Compound, Symmetry, Case, Method, Remark, Result
gas-phase electron-impact dissociative ionization IrH(CO)2 + e⁻ → CO⁺ + IrH(CO) + 2e⁻, -, -, B2GP-PLYP-D3(BJ)//ωB97X-D3(BJ), not checked against measurements, minimum energy thermochemically required for the reaction at 0 K 16.18 eV
single Ti adatom on the W(110) surface, -, unreacted with the surface, DFT-PBEsol, the same calculation in r2SCAN+rVV10 missed its lab check, E_bind vs. free atom (> 0 if bound) 5.85 eV
bare Ru(0001) slab, -, "reaction Hf(NMe2)4 → C8H23HfN4* + H* (by C-H scission; Hf(NMe2)4 = tetrakis(dimethylamido)hafnium) at a full inhibitor layer of N,N-dimethylaniline (bound by PhNMe2 → C8H10N* + ½ H2; 1.9 per nm²), less one molecule per cell,, 1.57 nm² surface unit cell, gas-phase pressure of 10 Pa", transition-state theory on rev-vdW-DF2//r2SCAN+rVV10, not checked against measurements; with estimated vibrations, "Arrhenius activation energy for reaction from the adsorbed state (250 °C) 0.35 eV; lg(k/s⁻¹) for the reaction starting from the adsorbed state, 250 °C 9.7; log10 of the back-reaction rate constant in s⁻¹ at 250 °C 7.0; log10 of the probability of reaction per gas-surface collision at 250 °C 0.0"
amorphous oxide with a metal composition of In:Ga:Zn = 4:1:1, -, "Ga atom (bonded to 4 O; to 5 O without the defect; 2.98 Å from the defect) at interstitial H (charge -1; as a hydroxyl; nearest metals Zn at 2.5 Å, In at 2.8 Å, In at 2.8 Å, Ga at 3.0 Å and Ga at 3.1 Å)", DFT (r2SCAN), "such values missed their lab check; a learned potential made the glass; it may ionize in a larger cell; metals trap two of the electrons, and in HSE06 such forms are almost never as stable as charge +1", NQCC C_Q for Ga-71 22.0 MHz; EFG tensor asymmetry 0.35
amorphous In-Ga-Zn oxide (In:Ga:Zn = 3:1:2), -, "O atom (neighbours Ga at 1.88 Å (which has 5 O), Zn at 2.08 Å (5 O), In at 2.09 Å (5 O), Zn at 2.19 Å (5 O); 3.2 Å from the defect) at an O vacancy holding one H (charge +1; as H on metal; the missing O was bonded to 3 In; nearest metals In at 2.1 Å, In at 2.2 Å, In at 2.6 Å, Zn at 3.3 Å and Zn at 3.5 Å)", LAK ΔSCF on r2SCAN geometries, "not checked against measurements; a learned potential made the glass; without the cell's charged background, about 0.2 eV higher per unit of positive charge", "EB(O 1s) − ⟨EB(O 1s, defect-free film)⟩ 0.16 eV"
CH2C(C)NCHC* + O* → CHC(C)NCHC* + OH* step on the (111) surface of Ni, -, -, r2SCAN+rVV10//rev-vdW-DF2, not checked against measurements, ΔE_rxn (species adsorbed separately) 0.22 eV
bulk crystalline HfF4, C2/c, etch reaction HfF4(s) + 2 CH3COOH(g) → HfF2(CH3COO)2(g) + 2 HF(g), HSE06-D3(BJ)//r2SCAN+rVV10, only r2SCAN+rVV10 has a lab check's verdict, overall reaction energy per atom removed 2.49 eV
"Pd_4 on the (101) face of α-cristobalite SiO2, single silanol number 4.9 OH/nm²", -, unreacted with the surface, r2SCAN+rVV10, this method missed its lab check; may include a change of the surface itself; the flat form isn't level, energy of the heaped or upright form less the flat-lying form -1.53 eV
H-passivated Si0.5Ge0.5(100)-2×1 (one H on every dimer atom) after an uptake of 3.3 HCl/nm², -, "recoil ejection of SiCl3 from the surface, single trajectory, recoil energy 4.139 eV, whole SiCl3 group kicked along the outward surface normal, 1 Si–Ge bond to the surface, group's Si atom 1.19 Å below the topmost atom, 1.22 nm² cell, 0 K", r2SCAN molecular dynamics, -, potential energy gain after 22.79 fs 0.57 eV; potential energy gain after 46.99 fs 1.35 eV; potential energy gain after 75.59 fs 2.13 eV; potential energy gain after 112.99 fs 2.81 eV; potential energy gain after 170.19 fs 3.53 eV
an isolated pair of neutral Mn and Ir atoms, -, "lowest electronic state found, head-on collision, by centre-of-mass energy", scalar-relativistic ωB97M-V, not checked against measurements, classical turning point at 300 eV 0.853 Å; classical turning point at 1000 eV 0.643 Å; classical turning point at 3000 eV 0.4651 Å
gas-phase dissociation CF2=CFCH=CH2 → C2F3 + C2H3, -, "parent molecule: 1,1,2-trifluoro-1,3-butadiene", CCSD(T)//ωB97X-D3(BJ), not checked against measurements, energy required to break the bond at T = 0 K 5.33 eV
"amorphous WO3 with 4.1 OH per nm² (a model of tungsten's native oxide), carrying the product of O-H* + MoO2Cl2 → O-MoO2Cl* + HCl", -, "reaction MoO2Cl* + H2 → MoHOCl(OH)*, 1.46 nm² surface unit cell, gas-phase pressure of 10 Pa", transition-state theory on HSE06-D3(BJ)//r2SCAN+rVV10, "not checked against measurements; one patch of a glass that a learned potential made; the precursor's own reaction is doubtful; the product can fall back, so it assumes a further step that takes 1 s; with estimated vibrations", "log₁₀ of the net reaction rate per surface site (s⁻¹) at 150 °C, side reactions ignored -18.4; log₁₀ of the net reaction rate per surface site (s⁻¹) at 250 °C, side reactions ignored -16.0; log₁₀ of the net reaction rate per surface site (s⁻¹) at 350 °C, side reactions ignored -15.3; log₁₀ of the net reaction rate per surface site (s⁻¹) at 450 °C, side reactions ignored -14.8"
AlCl3 adsorbed on bare Pd(111), -, "coverage 0.95 per nm², intact", r2SCAN+rVV10, this method missed its lab check, "adsorption energy E_ads, with ½ E(Al2Cl6) as the adsorbate reference -1.63 eV"
gas-phase dissociative ionization e⁻ + ZnEt(SH) → Zn(SH) + C2H5⁺ + 2 e⁻, -, -, PBE0-D3(BJ)//ωB97X-D3(BJ), not checked against measurements, minimum energy thermochemically required for the reaction at 0 K 10.90 eV
melt-quenched amorphous InGaZnO4 (quench rate 270 K/ps), -, "Ga atom (bonded to 4 O; 2.62 Å from the defect) at interstitial H (charge +1; as a hydroxyl; nearest metals Zn at 2.3 Å, In at 2.6 Å, Ga at 2.6 Å, Zn at 2.7 Å and In at 3.0 Å)", DFT (r2SCAN), such values missed their lab check; a learned potential made the glass, NQCC C_Q for Ga-71 19.5 MHz; EFG tensor asymmetry 0.77
Si substituting for Mo at the coincidence interface of tetragonal MoSi2(110) with Ti-terminated TiN(111), -, "substituting on the most compressed Mo site, one antisite atom per 0.71 nm², matched at 4:9 surface cells, rotated by 0.1°, TiN strained by 0.9% and 0.6%", DFT (r2SCAN), "not checked against measurements; an idealized interface, with no sites tried inside the TiN", "solute binding energy relative to a substitutional site in bulk MoSi2, negative if bound -0.73 eV"
β-Si3N4(10-10) surface with 4.5 NH2 and 4.5 NH groups per nm², -, "surface N atom (bonded to 2 H, and to O of the adsorbate; donating an H bond to N; 0.5 Å above the adsorbate-free surface's top heavy atom) beside reacted atomic O (turned into H2NO (with NH2 from the slab, on Si)), adsorption density 0.76 nm⁻²", r2SCAN ΔSCF on r2SCAN+rVV10 geometries, "its lab check passed, but had no case like this; other products may be lower; less sure, as electrons probably drifted into a level that the hole pulls down", "N 1s BE (vs. E_vac of the adsorbate-free surface, one-point calibration to experiment) 404.77 eV; N 1s binding energy shift relative to the substrate peak 3.42 eV; final-state (screening) contribution to the N 1s binding energy shift from the substrate line 1.09 eV"
H at an interstitial site in amorphous In-Ga-Zn oxide (In:Ga:Zn = 2:1:1 at. ratio), -, mean across samples, HSE06 + transition-state theory with r2SCAN prefactors, "a learned potential made the glass; the activation energy is too high, to judge by measurements", "trap-limited defect diffusivity at 100 °C as log10(D in cm²/s), EF at the CBM, trapping in charge state -1 -18.6; trap-limited defect diffusivity at 200 °C as log10(D in cm²/s), EF at the CBM, trapping in charge state -1 -14.9; trap-limited defect diffusivity at 300 °C as log10(D in cm²/s), EF at the CBM, trapping in charge state -1 -12.6; trap-limited defect diffusivity at 400 °C as log10(D in cm²/s), EF at the CBM, trapping in charge state -1 -10.9"
HCHO on the Si-terminated (110) surface of Mo3Si, -, -, optB88-vdW//rev-vdW-DF2, the same calculation in rev-vdW-DF2 missed its lab check, "energy of adsorption (negative = exothermic) -1.31 eV; E_form (ref. CH4(g), H2O(g), H2(g)) 0.96 eV"
electron-attachment-induced cleavage of vapor-phase ZrHF into neutral ZrF and the atomic hydrogen anion, -, -, r2SCAN-D4//ωB97X-D3(BJ), not checked against measurements; a ground state's spin is unsure, minimum energy thermochemically required for the reaction at 0 K 2.40 eV
"free-standing Hf0.5Zr0.5O2 slab (parent phase: polar orthorhombic Pca21, orientation: (111), cation layers: 8)", -, "polar c axis, alternating Hf/Zr planes, 4 × (O → 2 F) per 45 Å² surface cell on each side", r2SCAN on r2SCAN+rVV10 geometries, not checked against measurements; includes the effect of the field from its faces' net charge, "surface excess energy per unit area, averaged over the top and bottom surfaces and referenced to the crystal and free HF and H2O at 0 K -0.911 J/m²; relative energy ΔE with the bulk m-phase (P21/c) and isolated HF and H2O at 0 K as reference states -106.7 meV per cation; ΔE per O → 2 F exchange vs. the bare slab (HF in, H2O out, negative if favorable) -1.708 eV"
SiMe3(OEt) adsorbed on amorphous HfO2 with 6.7 OH per nm², -, "molecular adsorption, coverage 0.84 nm⁻²", r2SCAN+rVV10, "not checked against measurements; one small patch, and a learned potential made the glass", "adsorption energy, defined as E(adsorbate/surface) − E(surface) − E(free adsorbate) -1.31 eV"
the hcp Ru(0001) / 3 atomic planes of Ta-terminated rock-salt TaN(111) / fcc Rh(111) junction, -, "listed from the bottom up, matched at 4:3:4 surface cells, strained by up to 0.3%, each crystal's close-packed rows turned from the last one's by 30° then 30°", PBEsol + Landauer transport, the same calculation in r2SCAN missed its lab check on sharp joins of pure metals; an idealized interface, Sharvin-corrected specific resistance 0.976 fΩ m²; mean reflection coefficient for electrons arriving from the bottom Ru layer 60.1 %; average probability that an electron coming from the upper Rh is reflected 69.6 %; Landauer G/A 0.6643 ×10¹⁵ S/m²
WP2, Cmc21, "r2SCAN structure, axes a < c < b", HSE06 + Boltzmann transport with a constant mean free path, the same calculation in r2SCAN missed its lab check; a component's sign depends on the scattering that is assumed; so anisotropic that a polycrystal's value can lie far from the mean, ordinary Hall coefficient for B ∥ a and ωcτ ≪ 1 at 295 K (RH < 0 for electrons) -7.51 ×10⁻¹⁰ m³/C; low-field Hall coefficient R0 for H ∥ b at T = 295 K 5.89 ×10⁻¹⁰ m³/C; weak-field ordinary Hall constant at 295 K for a c-axis field (positive if hole-like) -27.2 ×10⁻¹⁰ m³/C; directional mean of the ordinary Hall coefficient for ωcτ ≪ 1 at 295 K (RH < 0 for electrons) -9.62 ×10⁻¹⁰ m³/C